Simulation summary

## SnCdBeSiP<sub>4</sub> (space group I-4)
DFT (LDA) results
remark: doubtful: it includes the strain energy of another functional's geometry
mixing energy relative to BeCdSn<sub>2</sub>P<sub>4</sub> and BeCdSi<sub>2</sub>P<sub>4</sub> in the I-4 structure: 29.08 meV/atom